Formula & Case & Method & Remark & Result \\
\hline
gas-phase dissociative electron attachment e⁻ + Pd(hfac)2 → Pd(hfac) + hfac⁻ & hfac: hexafluoroacetylacetonato & PBE0-D3(BJ)//ωB97X-D3(BJ) & not checked against measurements & thermodynamic threshold (T = 0 K) -0.49 eV \\
GaMe3 adsorbed on Si(100)-(2×1), with one Cl on each dimer atom & adsorbed as the whole molecule, 0.85 per square nanometre & rev-vdW-DF2//r2SCAN+rVV10 & not checked against measurements; at best metastable, as a reacted form is lower in r2SCAN+rVV10 & E$_{ads}$ (negative for stable adsorption) -0.32 eV \\
an O vacancy in amorphous InGaZnO4 of low density (5.24 g/cm³) & 168-atom sample no. 4 & DD-PBE0 & a learned potential made the glass; not checked against measurements & thermodynamic (+2/0) level measured downwards from the conduction band minimum, with the site optimized separately for each charge state 0.31 eV \\
reaction Ti(N(CH3)2)(NH3)(Cp)* → Ti(N(CH3)2)(NH2)(Cp)* + H* on N/Ti-terminated TiN(100) & - & harmonic transition-state theory on rev-vdW-DF2 & this method missed its lab check on barriers & decadic logarithm of the forward rate coefficient in s⁻¹ at 200 °C 10.3; decadic logarithm of the forward rate coefficient in s⁻¹ at 300 °C 10.6; decadic logarithm of the forward rate coefficient in s⁻¹ at 400 °C 10.8; log10 of the site-normalized backward rate constant in s⁻¹ at unit coverages, 300 °C 3.0 \\
ζ-Fe2N-type V$_2$C & crystal structure from r2SCAN, cell edges a, c, b in order of increasing length & LAK + Boltzmann transport with a constant mean free path & not checked against measurements & orbital MR (B ⊥ I, Bλ = 100 T nm, three-axis average) 1.9 %; orbital MR (B ⊥ I, Bλ = 1000 T nm, three-axis average) 63 %; orbital Δρ/ρ (B ∥ I, three-axis average, Bℓ = 100 T nm) 1.1 %; orbital Δρ/ρ (B ∥ I, three-axis average, Bℓ = 1000 T nm) 30 % \\
Mg in place of Zn at the 180° domain wall on (10-10) in wurtzite ZnO & the zigzag inversion boundary IDB*, charge 0, one defect per 101 Å² of wall, wall moving held flat & LDA on r2SCAN+rVV10 geometries & not checked against measurements & easier-direction activation barrier for a domain-wall step across the defect 1.607 eV; E$_b$ (wall step through the defect, harder direction) 1.608 eV; overall energy barrier for the domain wall to pass the defect, easier direction 1.607 eV; highest overall energy barrier for domain-wall motion past the defect in the harder direction 1.608 eV; energy barrier for moving the defect-free domain wall over the same wall area 1.590 eV \\
(0001) surface of rhenium carrying 3.8 F per nm² on the terrace & etch step *ReF5 + *F → ReF6(g) (the Re is an adatom, and takes F from the terrace), surface area of 1.05 nm² per cell & r2SCAN+rVV10 & - & ZPE correction to E$_a$ -0.01 eV \\
diffusion of the interstitial H along the Σ3 (112)[1-10] symmetric tilt grain boundary in CsCl-type IrAl & - & PBEsol & not checked against measurements & E$_{seg}$ relative to the same defect in bulk IrAl (negative = bound) -0.97 eV \\